Simulation summary

Q: What does rev-vdW-DF2//r2SCAN+rVV10 give for Si(OEt)4 adsorbed on Si(100)-(2×1), with one Cl on each dimer atom (intact molecule, surface coverage 0.85 nm^-2) (remark: not checked against measurements)?
A: The adsorption energy (negative if bound) is -0.52 eV.

Q: What does r2SCAN-D4//ωB97X-D3(BJ) give for gaseous Ta(NtBu)(OH)3 (name: (tert-butylimido)trihydroxotantalum) (remark: not checked against measurements)?
A: The vertical ionization energy is 8.70 eV and the adiabatic ionization energy is 7.85 eV.

Q: What does a mean-field microkinetic model on RPBE//rev-vdW-DF2 (worse than guessing on published processes) give for thermal ALD of RhSi on Si-terminated MnP-type RhSi(011) (axes b < a < c) from RhH(PF3)4, then SiH3CH3 (doses: 10 Pa for 2 s then 100 Pa for 10 s, with 5 s purges) (remark: this model missed its lab check; growth from the precursor alone may be false; saturation is unsure, as dense layers rebuild the surface; no growth of RhSi, with solid C favoured; that may be false, as this functional puts deposition too far uphill; not yet steady)?
A: The net Rh growth per cycle (100 °C) is 0.00 atoms/nm² and the net Si growth per cycle (100 °C) is 0.010 atoms/nm².

Q: What does r2SCAN give for an O atom (bonded to 3 In and 1 Zn; 2.98 Å from the defect) at interstitial H (charge +1; as a hydroxyl; nearest metals In at 2.7 Å, Zn at 2.8 Å, In at 2.8 Å, In at 3.1 Å and In at 3.1 Å) in amorphous InGaZnO4 (cooled at 270 K/ps) (remark: not checked against measurements; a learned potential made the glass; includes a lasting rearrangement of the glass; without the cell's charged background, about 0.2 eV higher per unit of positive charge; with the core hole its sign may differ)?
A: The initial-state O 1s binding-energy shift (relative to its element's mean in the defect-free film) is 0.83 eV and the initial-state O 1s binding-energy shift (relative to the same atom without the defect) is 0.18 eV.

Q: What does optB88-vdW//rev-vdW-DF2 give for the reaction Ti(N(CH3)2)3* → Ti(N(CH3)2)2* + N(CH3)2* on N/Ti-terminated TiN(100) (remark: the same calculation in rev-vdW-DF2 missed its lab check)?
A: The activation barrier from the adsorbed reactant is 1.57 eV.

Task: estimate the ωB97M-V//ωB97X-D3(BJ) result for the gas-phase dissociation ZrF(NMe2)⁻ → ZrF⁻ + NMe2 (remark: not checked against measurements).
Answer: dissociation energy at 0 K 3.66 eV

Q: What does r2SCAN+rVV10 give for the reaction Al-N + HCl → Al-Cl + H-N of one molecule with one Al-N bond in amorphous-phase AlN (one typical site with d(Al–N) = 1.92 Å, CN(attacked Al) = 4 N, CN(leaving N) = 4 Al, ∠Al–N–Al = 102°, 106° and 124° to this bond) (remark: this method missed its lab check on reaction energies; a learned potential made the glass; other bonds change too; the search is unsure in glasses with a metal; the molecule falls apart with no barrier)?
A: The free energy of reaction (each gas at 1 bar, 25 °C) is 2.96 eV, the free energy of reaction (each gas at 1 bar, 400 °C) is 3.61 eV and the free energy of reaction (each gas at 1 bar, 900 °C) is 4.46 eV.

Task: estimate the r2SCAN result for the recoil ejection of H from the surface of β-Si₃N₄(101̄0) covered with NH₂ (4.5 nm⁻²) and NH (4.5 nm⁻²) (outward normal impulse on an outermost hydrogen atom bound to 1 surface nitrogen atom, 1.32 nm² simulation cell at 0 K).
Answer: length of its H-N bond to the surface (before the kick) 1.02 Å, Bader charge of the kicked H (before the kick) 0.41 e and mean Bader charge of the N bonded to it (before the kick) -1.64 e

Task: estimate the r2SCAN on r2SCAN+rVV10 geometries result for the adsorbed product of the step O-H* + SiMe3(NMe2) → O-SiMe3* + HNMe2 on silylated SiO₂ (α-cristobalite, (101) face) with 2.4 –OSi(CH₃)₃ and 2.4 residual OH per nm² (surface coverage 0.61 nm⁻²) (remark: one of several forms of this termination; the product may have lower forms).
Answer: shift of the vacuum level by the adsorbate (relative to the adsorbate-free surface) -0.05 eV

Task: estimate the r2SCAN+rVV10 result for monoclinic (P21/c) Hf0.5Zr0.5O2 with Sr on 3.12% of the cation sites and compensating vacancies on 1.56% of the O sites (clamped to the polar phase's (001) plane at 0% biaxial strain, in its own lowest orientation, one quasi-random Zr16Hf15SrO63 cell).
Answer: monoclinic angle 98.5 degrees, volume per cation site 34.64 Å³ and mean in-plane stress (positive if tensile) -0.9 GPa

Q: What does one-shot HSE06 on r2SCAN+rVV10 orbitals and geometries give for a free-standing (001) film of 6 cation layers cut from polar orthorhombic (Pca21) ZrO2 (polar axis c, 1×2 cell, with 2 × (OH⁻ added on the positive face and H⁺ added on the negative face), doped with 1 Sr for Zr and 1 O vacancy per 53 Å² cell, dopants in the outermost cation layer at the polarization's positive face) (remark: the same calculation in r2SCAN+rVV10 missed its lab check)?
A: The segregation energy from the film's middle (negative if favorable) is -1.209 eV per Sr.

Q: What does RPBE give for the Cu adatom on fcc Cu(100) (ideal cut) (remark: not checked against measurements)?
A: The formation energy (against the bulk) is 0.55 eV.